crystal; symmetry; system; method; remark; result
Ba2ZrTiO6; Pmm2; pressurized to 6 GPa; PBE; doubtful; harmonic mean of the directional hole effective masses 1.248 m_e
Al3P2As; P3m1; -; rSCAN; -; harmonic mean of the directional hole effective masses 0.332 m_e
InSe (indium(II) selenide); -; ultrathin sheet; LDA; -; harmonic mean of the directional hole effective masses 3.396 m_e
α-Zr2N2S; -; -; PBE; -; harmonic mean of the directional hole effective masses 0.436 m_e
Mg3Cd5O8; Pm; -; PBEsol; -; harmonic mean of the directional hole effective masses 0.424 m_e
baddeleyite-type hafnium(IV) oxide; -; pressurized to 7.5 GPa; GLLB-SC; -; harmonic mean of the directional hole effective masses 1.595 m_e
Hf2Se3S; -; ultrathin sheet; PBEsol; -; harmonic mean of the directional hole effective masses 0.173 m_e
Ge2STe; Cm; +1.2% [100] uniaxial strain; PBEsol; doubtful; harmonic mean of the directional hole effective masses 0.084 m_e
Ba3Ti2SnO9; P4/mmm; pressurized to 12 GPa; PBE; doubtful; harmonic mean of the directional hole effective masses 1.148 m_e
Mg2PCl; P-6m2; -; PBE+D4; doubtful; harmonic mean of the directional hole effective masses 0.585 m_e
MgCd2ZnO4; P3m1; -1.5% biaxial strain in the (11-20) plane; LDA; doubtful: the gap is so narrow that the bands may be inverted; harmonic mean of the directional hole effective masses 0.263 m_e
Ba2ZrPbO6; P4/mmm; -; rSCAN; doubtful; harmonic mean of the directional hole effective masses 0.587 m_e
CdZnW2O8; P2; +1.6% equibiaxial strain in (100), other strain components zero; PBE; doubtful; harmonic mean of the directional hole effective masses 2.721 m_e
Zn4SeTe3; P3m1; -; PBE; -; "harmonic mean of the directional hole effective masses 0.203 m_e; Voigt–Reuss–Hill shear modulus 22.63 GPa; aggregate Young's modulus Y (VRH) 58.31 GPa; c11 78.06 GPa; c12 33.53 GPa"
NaBiS2; R-3m; +0.8% biaxial strain in the (0001) plane; PW91; doubtful; harmonic mean of the directional hole effective masses 0.808 m_e
cubic ScPb2TaO6; Fm-3m; -; r²SCAN; -; harmonic mean of the directional hole effective masses 0.500 m_e
ZrSi4GeN8; I-4; +1.6% (001) biaxial strain; r²SCAN; doubtful; harmonic mean of the directional hole effective masses 2.126 m_e
WCrO6; Cmm2; on the lattice of WMoO6; PBE; doubtful; harmonic mean of the directional hole effective masses 2.521 m_e
Li2Pb2Mg2O5; P-3m1; -; PBE; doubtful; harmonic mean of the directional hole effective masses 0.819 m_e
SrBiO3; P21/c; +3% biaxial strain in the (001) plane; r²SCAN; doubtful; harmonic mean of the directional hole effective masses 0.924 m_e
BaO2 (barium dioxide); Pnma; pressurized to 4.5 GPa; LAK; doubtful; harmonic mean of the directional hole effective masses 2.448 m_e
In2AlP2As; Imm2; -1% [010] uniaxial strain; PBE; -; "harmonic mean of the directional hole effective masses 0.188 m_e; strain-induced change in total energy 0.738 meV/atom; σ (uniaxial, tension positive) -0.933 GPa"
InGa2AlO6; R3; -1.5% [0001] uniaxial strain; PBEsol; doubtful; harmonic mean of the directional hole effective masses 1.714 m_e
Ga2GeSiO7; Cm; -; PBE; doubtful: it relaxed to a cell whose proportions differ from the given one's by over 8%; harmonic mean of the directional hole effective masses 2.197 m_e